Computed values

Calculations on the recoil ejection of F from the surface of fluorinated monoclinic HfO2(001) with 7.6 bridging F per nm² (PKA: outermost F, 2 F-Hf bonds to the surface, polar angle 50° from the outward normal, random unblocked azimuth, 1.06 nm² cell, 0 K) with PBEsol on r2SCAN geometries (remark: not checked against measurements) yield an E_removal (neutral F to infinite separation, unrelaxed) of 7.58 eV.